| Compound | Symmetry | Theory | E_surf [J/m2] |
|---|---|---|---|
| Ni3CoGdCa(20-25) | R3m, no. 160 | r²SCAN | 1.3 |
| HfIn2ZnN4(120) | Pmn21, no. 31 | r²SCAN+rVV10 | 1.7 |
| manganese silicon nitride(100) | Pna21, no. 33 | r²SCAN | 1.9 |
| TeSe(011) | P1, no. 1 | r²SCAN+rVV10 | 0.3 |